Calculated properties

K<sub>2</sub>CaH<sub>4</sub> in I4/mmm by DFT-PBEsol -> lowest Γ-point phonon frequency excluding acoustic modes (imaginary reported as negative) 75.15 1/cm
Mn<sub>2</sub>Fe<sub>3</sub>Co<sub>2</sub>Ni<sub>3</sub> in P4/mmm by PET-OMat-S (machine-learned potential) -> lowest Γ-point phonon frequency excluding acoustic modes (imaginary reported as negative) 69.45 1/cm